Simulation summary

## ordered In₀.₅Ga₀.₂₅Al₀.₂₅P (space group Cm)
LMBJ results
calculated E_g: 2.0 eV
measured: In0.5Ga0.25Al0.25P (alloy, F-43m): band gap = 2.25 eV (disordered alloy, at direct-indirect crossover composition)

## AgZnVSO₃ (space group P1)
BLYP results
calculated E_g: 1.3 eV

## HfSnSe₂Te₂ (space group P-3m1)
optB88-vdW results
calculated E_g: 0.0 eV

## Pb3SnO6 (space group R-3)
PBEsol0 results
calculated E_g: 2.5 eV

## BaYSe2F (space group P4/mmm)
QSGW results
calculated E_g: 3.3 eV

## ordered SrZn₀.₅Cd₁.₅GeSi (space group C2)
r2SCAN+SOC results
calculated E_g: 0.0 eV

## YAg₂Al (space group Fm-3m)
HSE06 hybrid DFT results
calculated E_g: 0.0 eV

## ordered Ti₂BiSb₂.₅As₀.₅ (space group Amm2), ε_biax = +1.2% in the (010) plane
DFT (PBEsol) results
calculated E_g: 0.0 eV